{"formula": "low-density non-crystalline InGaZnO4 (mass density 5.53 g/cm³)", "case": "In atom (bonded to 5 O at 2.05 to 2.30 Å), melt-quench model no. 2, without defects", "xc": "DFT-r2SCAN", "remark": "such values missed their lab check, which had only other elements; a learned potential made the glass", "quadrupole coupling C_Q of ¹¹⁵In [MHz]": -208, "field-gradient asymmetry η": 0.79}